Computed values

Compound; Case; Method; O–Ge separation averaged over 2 neighbours of the defect's oxygen atom (64-site supercell, single-k-point sampling) [Å]; N–Ge separation averaged over 2 neighbours of the defect's nitrogen atom (64-site supercell, single-k-point sampling) [Å]
Ge; N-O pair (N_Ge–O_i), Cs-symmetric defect with net charge +1, using measured cell parameters; RPBE; 1.796; 2.055